Relaxed structures from a DFT study of interstitial C near the interface of HfO2/SiO2 on Si(001) (model 2)

They can include metastable forms and reference structures, such as a clean host or a free molecule. Learned potentials proposed many of the starting structures, and made any amorphous part.

A periodic cell (CH4Hf33O130Si122), relaxed in r2SCAN:
290
Lattice="10.8885 0 0 0 10.8885 0 -0.2638 -0.329 39.0348" pbc="T T T"
O 7.959 8.014 0.202
O 2.757 8.092 0.275
O 2.677 2.595 0.382
Si 7.418 1.665 0.609
Si 1.654 6.927 0.603
Si 9.042 9.196 0.556
Si 9.013 3.478 0.723
Si 6.838 6.924 0.698
Si 1.59 1.446 0.778
Si 3.756 3.735 0.819
Si 3.859 9.216 0.753
Si 10.79 8.052 1.749
Si 5.497 2.542 1.832
Si 8.043 5.27 1.902
Si 10.789 2.565 1.982
Si 8.114 10.789 2.028
Si 2.627 5.342 2.075
Si 5.382 8.073 2.106
Si 2.693 10.749 2.064
Si 9.474 6.666 3.205
Si 4.123 1.236 3.312
Si 6.714 3.938 3.312
Si 1.233 9.363 3.276
Si 9.53 1.173 3.395
Si 1.224 3.975 3.359
Si 4.033 6.657 3.409
Si 6.721 9.476 3.405
Si 2.686 2.603 4.636
Si 8.129 8.034 4.631
Si 8.11 2.579 4.663
Si 5.382 5.273 4.722
Si 10.772 5.343 4.688
Si 2.617 8.032 4.671
Si 10.855 10.704 4.733
Si 5.368 10.788 4.771
Si 1.345 1.219 6.019
Si 9.44 3.951 6.041
Si 1.278 6.674 6.043
Si 6.762 6.669 6.016
Si 6.759 1.253 6.073
Si 4.007 3.938 6.071
Si 3.978 9.388 6.053
Si 9.463 9.364 6.064
Si -0.046 2.579 7.362
Si 5.395 2.598 7.428
Si 2.64 5.317 7.404
Si 8.091 5.312 7.403
Si 5.368 8.013 7.374
Si 10.827 8.016 7.422
Si 8.099 10.748 7.407
Si 2.651 10.753 7.423
Si 9.475 1.231 8.743
Si 6.729 9.366 8.743
Si 4.034 1.216 8.754
Si 1.288 3.941 8.75
Si 6.746 3.971 8.793
Si 4.007 6.673 8.771
Si 9.459 6.654 8.762
Si 1.285 9.388 8.783
Si 2.675 2.588 10.084
Si 8.155 2.618 10.126
Si 5.365 5.319 10.142
Si 10.799 5.283 10.115
Si 8.097 8.012 10.11
Si 5.379 10.728 10.096
Si 10.776 10.725 10.117
Si 2.655 8.039 10.153
Si 1.281 1.221 11.38
Si 6.78 1.202 11.393
Si 4.025 3.925 11.484
Si 1.245 6.651 11.463
Si 6.753 6.668 11.493
Si 4.036 9.408 11.512
Si 9.416 9.364 11.511
Si 9.49 3.971 11.569
Si 2.599 -0.088 12.774
Si 5.453 2.524 12.763
Si 0.039 2.556 12.829
Si 2.615 5.296 12.793
Si 8.056 10.769 12.842
Si 8.058 5.319 12.928
Si 10.755 7.97 12.866
Si 5.451 8.068 12.859
Si 9.51 1.206 14.125
Si 3.98 1.285 14.101
Si 4.041 6.649 14.068
Si 1.273 9.384 14.107
Si 6.734 3.837 14.244
Si 1.382 3.894 14.261
Si 6.684 9.511 14.323
Si 9.351 6.716 14.362
Si 4.973 4.931 15.325
Si 2.845 8.182 15.336
Si 3.404 3.151 15.441
Si 10.529 4.959 15.403
Si 8.376 2.672 15.544
Si 4.891 10.565 15.539
Si 10.664 10.561 15.456
Si 8.292 8.487 15.7
O 9.421 3.872 15.913
O 3.892 9.314 15.899
O 9.533 9.502 16.033
H 0.423 0.308 16.637
O 2.167 7.406 16.592
H 5.274 5.29 16.741
O 0.367 5.394 16.774
O 8.038 1.903 16.946
O 5.071 0.409 16.996
O 3.814 2.735 17.007
O 7.578 8.328 17.193
Si 1.202 6.521 17.509
Si 4.648 1.688 17.915
O 0.099 7.537 18.124
Si 7.602 1.463 18.446
O 7.605 10.71 18.516
O 6.079 2.059 18.624
O 2.099 5.662 18.552
Si 7.582 9.104 18.62
O 3.574 1.465 19.136
O 3.979 7.356 19.083
O 4.104 9.916 19.389
O 8.86 8.527 19.48
O 6.335 8.572 19.538
O 8.63 2.034 19.56
Si 10.406 7.939 19.561
Si 3.074 6.164 19.724
Si 4.75 8.524 19.882
Si 3.632 0.308 20.233
O 4.111 5.073 20.278
O 0.566 8.845 20.319
O 10.054 6.581 20.417
O 10.469 3.713 20.668
O 6.692 5.845 20.655
Si 9.646 2.306 20.824
O 10.714 1.043 20.918
O 2.05 6.626 20.911
O 2.247 -0.114 21.006
Si 5.406 5.086 21.256
O 4.627 0.676 21.435
Hf 8.22 6.857 21.4
O 4.243 8.375 21.432
O 5.656 3.558 21.682
Hf 1.973 8.514 21.732
Hf 0.121 5.257 21.843
O 7.023 10.523 21.84
Si 0.98 0.525 21.919
O 8.811 2.261 22.226
O 9.09 8.722 22.275
Si 5.663 0.228 22.552
O 9.086 5.641 22.56
O 6.786 7.949 22.56
Si 7.654 9.331 22.749
O 0.688 10.019 22.742
O 5.06 5.727 22.777
O 1.507 1.665 22.89
O 0.571 7.347 22.956
O 1.95 5.003 23.078
O 10.677 3.883 23.268
O 5.981 1.485 23.535
O 2.912 8.166 23.536
Hf 5.39 3.577 23.622
Hf 4.912 7.699 23.602
O 5.305 9.958 23.664
Hf 9.021 3.082 24.005
Hf 10.387 8.788 24.011
Hf 1.509 3.229 24.139
O 3.611 2.914 24.273
O 7.205 3.892 24.328
O 7.94 9.863 24.257
Hf 1.964 6.523 24.455
O 8.983 7.582 24.896
O 3.812 6.497 25.173
O 6.142 7.458 25.234
Hf 6.55 0.314 25.304
O 10.654 2.276 25.25
O 8.174 1.722 25.379
O 0.712 5.146 25.378
O -0.046 10.157 25.471
O 0.657 7.753 25.601
O 5.234 4.355 25.82
O 9.078 4.36 25.963
Hf 9.983 6.218 26.061
O 5.752 1.915 26.21
O 1.931 3.179 26.151
Hf 7.598 8.465 26.314
Hf 9.717 0.709 26.412
Hf 3.867 2.756 26.367
O 5.559 9.984 26.449
Hf 7.119 3.501 26.488
Hf 5.194 6.268 26.747
O 8.116 10.392 26.671
Hf 0.122 3.569 27.037
O 3.019 8.844 27.201
Hf 1.112 9.345 27.157
O 3.289 1.022 27.263
O 9.029 7.454 27.393
O 6.782 5.13 27.596
O 9.626 2.202 27.808
O -0.181 5.433 27.84
O 6.403 7.724 27.767
O -0.015 -0.049 27.978
Hf 4.409 10.203 28.136
O 3.846 3.611 28.203
O 3.842 6.284 28.239
O 7.136 2.681 28.437
O 1.012 2.605 28.538
O 0.746 7.922 28.495
Hf 2.883 2.047 29.142
O 6.419 10.213 29.074
Hf 9.963 6.9 29.226
O 2.389 10.026 29.245
Hf 2.704 7.82 29.304
O 4.558 0.941 29.408
O 4.525 8.607 29.547
Hf 10.534 1.34 29.61
Hf 7.106 4.416 29.631
Hf 6.519 1.224 29.776
O 8.909 5.222 29.759
Hf 6.451 8.139 29.771
Hf 4.093 4.933 29.925
O 8.654 8.32 29.942
O 5.996 6.101 30.005
O 8.541 0.735 30.2
O 5.465 3.323 30.328
O 2.694 3.575 30.546
O 1.623 1.304 30.562
O 2.727 6.199 30.563
O -0.136 10.426 30.782
O 10.661 6.397 31.018
O 10.519 2.775 31.13
O 1.809 8.324 31.158
Hf 8.897 9.962 31.249
Hf 1.94 10.279 31.29
O 7.731 3.666 31.442
Hf 9.664 4.595 31.625
O 6.975 9.101 31.611
O 3.868 10.344 31.735
O 6.072 1.072 31.784
Hf 1.593 2.815 32.076
O 4.804 4.992 32.169
Hf 1.474 6.591 32.26
Hf 5.698 3.118 32.506
O 0.812 4.623 32.499
O 5.368 7.544 32.628
Si 4.913 0.218 32.682
O 3.61 2.521 32.651
O 1.598 0.646 33.037
Si 6.38 8.706 33.089
Si 4.624 6.222 33.228
O 8.951 10.292 33.213
O 8.994 5.371 33.304
O 3.072 6.49 33.445
C 4.29 1.646 33.592
O 0.482 7.705 33.56
O 5.644 10.026 33.654
O 7.575 8.339 34.13
O 6.55 3.623 34.18
O 1.273 2.696 34.361
Si 1.948 1.16 34.531
O 5.442 5.963 34.59
Si 8.621 9.532 34.614
O 3.533 1.423 34.787
Si 9.166 5.284 34.899
Si 0.06 7.737 35.099
O 10.011 3.925 35.231
Si 6.332 4.783 35.247
O 10.006 9.041 35.311
O 10.017 6.492 35.516
Si 0.654 3.631 35.594
O 7.781 5.302 35.721
O 1.2 0.419 35.751
O 1.555 4.939 35.779
O 7.876 10.357 35.808
O 1.364 7.594 36.08
O 5.483 4.353 36.546
Si 1.9 6.207 36.744
O 9.674 0.947 36.9
O 0.729 2.683 36.904
Si 0.382 1.096 36.995
O 3.51 6.216 36.955
Si 8.432 -0.037 37.246
Si 4.649 5.246 37.59
O 7.263 0.746 38.082
O 1.112 5.951 38.158
O 9.028 9.643 38.171
O 0.869 0.456 38.388
H 9.143 3.502 38.366
O 5.703 6.135 38.438
O 3.91 4.153 38.493
H 4.225 9.482 38.58

A periodic cell (CH4Hf33O130Si122, charge +2), relaxed in r2SCAN:
290
Lattice="10.8885 0 0 0 10.8885 0 -0.2638 -0.329 39.0348" pbc="T T T"
O 7.96 8.038 0.173
O 2.761 8.099 0.238
O 2.659 2.617 0.347
Si 7.388 1.688 0.621
Si 1.651 6.949 0.614
Si 9.037 9.221 0.555
Si 8.999 3.489 0.726
Si 6.853 6.945 0.703
Si 3.856 9.229 0.743
Si 1.583 1.468 0.785
Si 3.732 3.753 0.822
Si 10.784 8.075 1.746
Si 5.478 2.567 1.834
Si 8.043 5.288 1.905
Si 10.779 2.579 1.984
Si 8.101 10.808 2.024
Si 2.613 5.357 2.082
Si 5.377 8.085 2.096
Si 2.688 10.761 2.053
Si 9.473 6.682 3.205
Si 4.112 1.249 3.308
Si 6.706 3.957 3.311
Si 1.229 9.379 3.273
Si 9.521 1.184 3.393
Si 1.212 3.988 3.363
Si 4.031 6.671 3.406
Si 6.714 9.487 3.4
Si 2.676 2.614 4.635
Si 8.122 8.047 4.628
Si 8.101 2.592 4.659
Si 5.375 5.287 4.722
Si 10.764 5.357 4.691
Si 2.612 8.046 4.667
Si 10.847 10.716 4.731
Si 5.36 10.8 4.765
Si 1.337 1.23 6.017
Si 9.431 3.962 6.039
Si 1.276 6.686 6.04
Si 6.756 6.681 6.013
Si 3.972 9.4 6.048
Si 6.752 1.263 6.068
Si 4 3.948 6.068
Si 9.457 9.374 6.061
Si 5.388 2.607 7.423
Si 10.835 2.589 7.358
Si 2.634 5.326 7.401
Si 8.083 5.322 7.4
Si 5.362 8.024 7.37
Si 10.822 8.026 7.418
Si 2.644 10.762 7.419
Si 8.093 10.758 7.402
Si 4.029 1.225 8.748
Si 9.47 1.239 8.738
Si 1.283 3.949 8.746
Si 6.724 9.374 8.738
Si 6.74 3.978 8.789
Si 4.002 6.682 8.765
Si 9.455 6.661 8.756
Si 1.28 9.396 8.779
Si 2.669 2.594 10.079
Si 8.149 2.624 10.121
Si 5.357 5.325 10.136
Si 10.793 5.289 10.109
Si 2.65 8.047 10.147
Si 8.094 8.018 10.101
Si 5.372 10.735 10.09
Si 10.771 10.733 10.113
Si 1.277 1.226 11.378
Si 6.775 1.207 11.386
Si 4.018 3.929 11.479
Si 1.24 6.656 11.455
Si 6.75 6.672 11.48
Si 4.03 9.415 11.506
Si 9.412 9.368 11.504
Si 9.486 3.974 11.563
Si 2.592 -0.086 12.773
Si 5.448 2.527 12.755
Si 0.034 2.561 12.826
Si 2.609 5.3 12.787
Si 5.451 8.072 12.843
Si 8.053 10.773 12.833
Si 8.05 5.32 12.917
Si 10.752 7.974 12.858
Si 4.046 6.652 14.05
Si 9.509 1.204 14.12
Si 3.976 1.288 14.095
Si 1.266 9.383 14.109
Si 6.729 3.838 14.237
Si 1.376 3.901 14.26
Si 9.346 6.713 14.346
Si 6.681 9.511 14.311
Si 4.971 4.936 15.317
Si 2.856 8.183 15.317
Si 3.401 3.157 15.429
Si 10.514 4.957 15.397
Si 8.372 2.67 15.529
Si 4.891 10.563 15.524
Si 10.655 10.559 15.457
Si 8.291 8.482 15.68
O 9.415 3.866 15.924
O 3.892 9.315 15.904
O 9.52 9.503 16.047
H 0.409 0.303 16.645
O 2.208 7.383 16.586
H 5.265 5.296 16.736
O 0.326 5.415 16.785
O 8.034 1.893 16.941
O 5.082 0.4 16.996
O 3.817 2.74 17.006
O 7.582 8.31 17.194
Si 1.204 6.528 17.475
Si 4.652 1.686 17.89
O 0.136 7.588 18.102
Si 7.593 1.451 18.425
O 7.612 10.696 18.543
O 6.074 2.043 18.637
O 2.066 5.665 18.559
Si 7.587 9.092 18.602
O 3.574 1.453 19.122
O 3.988 7.334 19.107
O 4.12 9.893 19.41
Si 10.421 7.935 19.529
O 8.853 8.486 19.499
O 8.62 2.02 19.561
O 6.361 8.545 19.564
Si 3.063 6.142 19.709
Si 4.773 8.503 19.882
Si 3.641 0.305 20.212
O 4.085 5.039 20.279
O 0.554 8.829 20.348
O 10.077 6.561 20.372
O 6.672 5.82 20.641
O 10.482 3.675 20.684
Si 9.644 2.271 20.799
O 10.709 1.007 20.912
O 2.059 6.611 20.926
O 2.259 -0.129 21.003
Si 5.387 5.06 21.235
Hf 8.202 6.877 21.292
O 4.616 0.682 21.437
O 4.268 8.356 21.447
O 5.635 3.534 21.688
Hf 1.998 8.506 21.697
Hf 0.102 5.251 21.79
Si 0.988 0.507 21.899
O 7.027 10.544 21.872
O 8.828 2.239 22.225
O 9.085 8.745 22.279
Si 5.648 0.238 22.549
O 9.064 5.657 22.473
O 6.787 7.943 22.528
O 0.711 10.006 22.746
O 5.048 5.707 22.771
Si 7.638 9.325 22.751
O 1.49 1.662 22.879
O 0.576 7.317 22.96
O 1.968 4.966 23.087
O 10.658 3.942 23.306
O 2.913 8.142 23.529
O 5.951 1.492 23.553
Hf 5.352 3.583 23.609
Hf 4.913 7.696 23.551
O 5.291 9.967 23.668
Hf 10.391 8.76 23.931
Hf 9.01 3.094 23.964
Hf 1.495 3.205 24.131
O 3.603 2.912 24.331
O 7.176 3.902 24.329
O 7.887 9.815 24.288
Hf 1.98 6.487 24.42
O 8.997 7.549 24.875
O 10.631 2.268 25.231
O 3.821 6.493 25.183
O 6.16 7.449 25.21
Hf 6.506 0.305 25.291
O 8.145 1.73 25.369
O 0.74 5.142 25.422
O -0.097 10.13 25.43
O 0.681 7.737 25.613
O 5.218 4.33 25.9
O 9.09 4.345 25.975
Hf 9.992 6.2 26.041
O 1.902 3.121 26.168
O 5.733 1.889 26.267
Hf 7.631 8.474 26.257
Hf 9.7 0.702 26.354
Hf 3.836 2.73 26.428
Hf 7.119 3.471 26.431
O 5.529 9.954 26.44
Hf 5.224 6.266 26.691
O 8.086 10.41 26.671
Hf 0.133 3.567 27.045
Hf 1.046 9.275 27.061
O 3.256 0.961 27.24
O 2.957 8.863 27.328
O 9.12 7.542 27.364
O 6.865 5.147 27.553
O 9.656 2.162 27.795
O 6.445 7.718 27.753
O -0.023 -0.093 27.947
O 10.699 5.45 27.857
Hf 4.437 10.222 28.128
O 3.881 6.195 28.216
O 3.717 3.493 28.325
O 7.227 2.697 28.41
O 1.011 2.639 28.611
O 0.799 7.979 28.565
O 6.433 10.196 29.087
Hf 2.788 1.779 29.196
Hf 9.983 6.96 29.189
Hf 2.771 7.657 29.226
O 4.689 1.047 29.283
O 2.528 10.444 29.345
Hf 10.485 1.286 29.546
Hf 7.149 4.503 29.494
O 4.487 8.613 29.539
Hf 6.587 1.247 29.701
Hf 6.442 8.136 29.735
O 8.916 5.311 29.785
Hf 4.079 4.752 29.93
O 8.6 8.289 29.944
O 5.943 6.063 29.979
O 8.565 0.719 30.233
O 5.621 3.336 30.287
O 2.635 5.995 30.46
O 1.393 1.299 30.623
O -0.138 10.266 30.749
O 2.93 3.228 30.874
O -0.189 6.516 31.014
O 10.442 2.85 31.133
O 2.068 8.301 31.109
Hf 8.886 9.912 31.264
Hf 1.919 10.271 31.264
O 7.803 3.759 31.46
Hf 9.722 4.75 31.628
O 6.924 9.119 31.601
O 3.817 -0.213 31.765
O 6.138 1.185 31.802
Hf 1.37 2.784 32.066
O 4.905 4.878 32.212
Hf 1.541 6.629 32.234
Hf 6.131 3.248 32.376
O 0.8 4.668 32.46
Si 4.988 0.349 32.657
O 5.351 7.528 32.652
O 1.567 0.715 33.016
Si 6.342 8.725 33.082
Si 4.694 6.152 33.246
O 8.933 10.294 33.202
O 8.948 5.442 33.283
O 3.126 6.357 33.392
O 0.571 7.738 33.543
O 4.453 1.617 33.594
O 5.583 10.074 33.599
O 7.526 8.384 34.131
O 6.54 3.501 34.242
O 1.444 2.76 34.341
Si 1.876 1.146 34.538
O 5.555 5.902 34.569
Si 8.606 9.55 34.628
C 3.757 1.313 34.852
Si 9.202 5.284 34.872
O 10.107 3.933 35.061
Si 0.095 7.755 35.085
Si 6.369 4.706 35.306
O 10.006 9.037 35.261
O 10.046 6.499 35.464
Si 0.717 3.687 35.58
O 1.078 0.437 35.714
O 7.845 5.186 35.725
O 1.593 4.995 35.762
O 7.875 10.39 35.8
O 4.349 1.313 35.868
O 1.389 7.625 36.064
O 5.47 4.332 36.565
O 0.735 2.707 36.849
Si 1.938 6.251 36.77
O 9.617 1.015 36.896
O 3.551 6.246 36.919
Si 0.318 1.137 37.016
Si 8.395 -0.001 37.27
Si 4.656 5.265 37.618
O 7.215 0.769 38.075
O 1.124 5.971 38.145
O 9.021 9.674 38.152
O 0.848 0.493 38.369
H 9.124 3.509 38.363
O 5.741 6.136 38.416
O 3.865 4.192 38.485
H 4.218 9.494 38.565

A periodic cell (CH4Hf33O130Si122, charge +2), relaxed in r2SCAN:
290
Lattice="10.8885 0 0 0 10.8885 0 -0.2638 -0.329 39.0348" pbc="T T T"
O 2.698 8.042 0.228
O 7.885 7.952 0.19
O 2.607 2.527 0.39
Si 7.311 1.612 0.639
Si 1.592 6.882 0.578
Si 8.96 9.14 0.555
Si 8.933 3.417 0.73
Si 6.773 6.861 0.709
Si 3.791 9.165 0.741
Si 1.526 1.392 0.846
Si 3.692 3.666 0.821
Si 10.727 8.004 1.736
Si 5.423 2.494 1.87
Si 7.981 5.215 1.915
Si 10.715 2.525 2.005
Si 8.047 10.738 2.037
Si 2.569 5.299 2.053
Si 5.314 8.025 2.1
Si 2.643 10.683 2.089
Si 9.419 6.616 3.202
Si 4.064 1.178 3.336
Si 6.653 3.893 3.331
Si 1.169 9.304 3.28
Si 9.464 1.121 3.404
Si 1.171 3.937 3.356
Si 3.971 6.607 3.402
Si 6.658 9.421 3.406
Si 2.628 2.559 4.643
Si 8.075 7.986 4.632
Si 8.052 2.532 4.676
Si 5.321 5.233 4.729
Si 10.723 5.303 4.691
Si 2.56 7.981 4.675
Si 10.799 10.655 4.737
Si 5.32 10.736 4.786
Si 1.289 1.174 6.02
Si 9.392 3.907 6.04
Si 1.228 6.629 6.049
Si 6.709 6.625 6.016
Si 6.709 1.206 6.083
Si 3.953 3.894 6.074
Si 3.925 9.338 6.055
Si 9.409 9.317 6.065
Si 10.796 2.538 7.366
Si 5.346 2.558 7.432
Si 2.593 5.275 7.411
Si 8.045 5.271 7.402
Si 5.322 7.971 7.379
Si 10.78 7.977 7.426
Si 2.604 10.712 7.424
Si 8.055 10.705 7.415
Si 9.433 1.191 8.745
Si 6.686 9.324 8.745
Si 3.989 1.176 8.752
Si 1.244 3.899 8.752
Si 6.704 3.93 8.793
Si 3.965 6.632 8.773
Si 9.415 6.612 8.76
Si 1.242 9.349 8.784
Si 2.637 2.551 10.087
Si 8.116 2.581 10.129
Si 10.759 5.247 10.115
Si 5.327 5.282 10.144
Si 8.061 7.974 10.109
Si 5.34 10.693 10.095
Si 10.74 10.691 10.122
Si 2.616 8.003 10.154
Si 1.246 1.188 11.384
Si 6.743 1.165 11.39
Si 3.989 3.887 11.484
Si 1.208 6.614 11.459
Si 6.721 6.63 11.488
Si 9.382 9.327 11.509
Si 4 9.375 11.507
Si 9.455 3.935 11.568
Si 0.01 2.529 12.833
Si 5.423 2.49 12.763
Si 2.583 5.265 12.791
Si 5.427 8.04 12.847
Si 8.026 10.737 12.839
Si 2.568 10.768 12.776
Si 8.027 5.285 12.927
Si 10.726 7.938 12.865
Si 4.021 6.622 14.048
Si 9.484 1.172 14.119
Si 3.951 1.253 14.099
Si 1.244 9.351 14.108
Si 6.707 3.804 14.242
Si 1.356 3.869 14.267
Si 6.657 9.477 14.317
Si 9.325 6.682 14.355
Si 4.951 4.911 15.315
Si 2.835 8.155 15.319
Si 3.387 3.129 15.429
Si 10.501 4.932 15.409
Si 8.357 2.641 15.534
Si 4.87 10.535 15.534
Si 10.638 10.532 15.455
Si 8.273 8.454 15.688
O 9.398 3.84 15.916
O 3.868 9.288 15.908
O 9.506 9.474 16.039
H 0.394 0.28 16.638
O 2.178 7.345 16.571
H 5.245 5.273 16.733
O 0.311 5.379 16.799
O 8.036 1.868 16.945
O 5.071 0.382 16.994
O 3.822 2.723 16.997
O 7.572 8.294 17.198
Si 1.19 6.497 17.487
Si 4.656 1.674 17.893
O 0.126 7.558 18.109
Si 7.603 1.438 18.438
O 7.617 10.685 18.539
O 6.081 2.029 18.631
O 2.076 5.646 18.557
Si 7.588 9.08 18.608
O 3.578 1.465 19.123
O 3.962 7.363 19.081
O 4.135 9.915 19.4
Si 10.422 7.938 19.536
O 8.858 8.488 19.494
O 8.635 2.014 19.562
O 6.353 8.54 19.55
Si 3.068 6.155 19.701
Si 4.768 8.514 19.867
Si 3.657 0.319 20.218
O 4.115 5.078 20.268
O 0.565 8.846 20.325
O 10.086 6.574 20.396
O 10.493 3.701 20.66
O 6.708 5.825 20.651
Si 9.662 2.295 20.799
O 10.739 1.041 20.922
O 2.057 6.616 20.911
O 2.276 -0.116 21.003
Si 5.407 5.086 21.24
Hf 8.232 6.863 21.344
O 4.643 0.702 21.428
O 4.269 8.36 21.428
O 5.637 3.555 21.683
Hf 2.003 8.521 21.687
Hf 0.148 5.258 21.789
Si 1.016 0.532 21.907
O 7.052 10.56 21.857
O 8.845 2.272 22.222
O 9.107 8.752 22.276
Si 5.675 0.256 22.542
O 9.103 5.636 22.512
O 6.807 7.962 22.522
Si 7.661 9.344 22.741
O 0.725 10.024 22.733
O 5.072 5.736 22.769
O 1.539 1.668 22.894
O 0.596 7.337 22.947
O 2.01 4.992 23.08
O 10.724 3.921 23.271
O 5.986 1.511 23.541
Hf 4.93 7.74 23.546
O 2.925 8.181 23.512
Hf 5.385 3.607 23.61
O 5.31 9.979 23.646
Hf 10.418 8.789 23.933
Hf 9.055 3.138 23.959
Hf 1.546 3.227 24.138
O 3.643 2.937 24.334
O 7.217 3.942 24.301
O 7.912 9.844 24.276
Hf 2.008 6.521 24.408
O 9.024 7.575 24.865
O 3.848 6.559 25.173
O 6.19 7.512 25.195
Hf 6.556 0.363 25.291
O 10.686 2.314 25.251
O 8.198 1.785 25.368
O 0.763 5.178 25.394
O -0.083 10.171 25.417
O 0.711 7.777 25.594
O 5.259 4.4 25.871
O 9.131 4.389 25.962
Hf 10.031 6.237 26.039
O 5.783 1.962 26.239
O 1.955 3.191 26.174
Hf 7.68 8.526 26.237
Hf 9.753 0.757 26.375
Hf 3.884 2.794 26.447
Hf 7.16 3.545 26.403
O 5.553 10.039 26.434
Hf 5.264 6.335 26.672
O 8.128 10.463 26.657
Hf 1.068 9.325 27.05
Hf 0.19 3.607 27.063
O 3.328 1.043 27.267
O 2.986 8.964 27.343
O 9.171 7.601 27.355
O 6.911 5.229 27.516
O 6.487 7.792 27.726
O 9.73 2.215 27.825
O -0.131 5.502 27.845
O 0.046 -0.039 27.93
Hf 4.475 10.317 28.134
O 3.932 6.297 28.205
O 3.787 3.582 28.318
O 7.29 2.782 28.37
O 1.099 2.673 28.619
O 0.848 8.035 28.565
O 6.507 10.272 29.058
Hf 10.034 7.019 29.182
Hf 2.822 7.756 29.228
O 4.774 1.129 29.303
Hf 2.872 1.862 29.258
O 2.596 10.565 29.387
Hf 7.212 4.586 29.457
O 4.545 8.707 29.549
Hf 10.582 1.376 29.605
Hf 6.689 1.318 29.658
Hf 6.503 8.219 29.702
O 8.982 5.367 29.758
Hf 4.14 4.862 29.904
O 8.663 8.363 29.935
O 6.021 6.161 29.955
O 8.644 0.783 30.219
O 5.679 3.442 30.261
O 2.682 6.089 30.444
O 1.504 1.407 30.737
O -0.086 10.348 30.696
O 3.009 3.366 30.845
O -0.156 6.562 31.01
O 10.52 2.917 31.124
O 2.117 8.381 31.113
Hf 8.944 9.979 31.252
Hf 1.933 10.339 31.318
O 7.88 3.81 31.389
Hf 9.781 4.763 31.613
O 6.97 9.164 31.59
O 6.31 1.235 31.744
O 3.819 -0.023 31.858
Hf 1.548 2.908 32.154
O 4.978 5.013 32.187
Hf 1.559 6.707 32.212
Hf 6.192 3.367 32.322
O 0.869 4.738 32.482
Si 5.12 0.469 32.59
O 5.315 7.66 32.701
O 1.222 0.364 33.088
Si 6.367 8.818 33.074
Si 4.685 6.251 33.242
O 8.974 10.313 33.206
O 4.66 1.961 33.31
O 9.01 5.353 33.321
O 3.116 6.406 33.384
O 0.559 7.786 33.526
C 3.359 2.106 33.635
O 5.686 10.224 33.575
O 7.531 8.422 34.125
O 6.618 3.656 34.19
O 0.86 2.575 34.347
Si 1.407 1.007 34.518
O 3.075 1.315 34.636
O 5.456 5.981 34.61
Si 8.628 9.567 34.624
Si 9.126 5.321 34.931
Si 0.095 7.754 35.067
Si 6.329 4.804 35.287
O 10.006 9.033 35.285
O 9.85 3.939 35.387
O 10.041 6.513 35.448
Si 0.49 3.58 35.668
O 1.475 4.839 35.746
O 7.74 5.42 35.736
O 0.866 0.302 35.826
O 7.878 10.409 35.791
O 1.393 7.527 36.03
O 5.458 4.288 36.523
Si 1.858 6.118 36.723
O 0.663 2.616 36.944
O 3.465 6.086 36.914
O 9.5 1.021 37.087
Si 0.207 1.063 37.133
Si 8.298 -0.051 37.306
Si 4.603 5.145 37.601
O 7.076 0.666 38.104
O 1.05 5.897 38.12
O 8.913 9.591 38.152
H 9.056 3.464 38.377
O 5.641 6.043 38.442
O 0.775 0.387 38.457
O 3.871 4.017 38.456
H 4.154 9.448 38.574
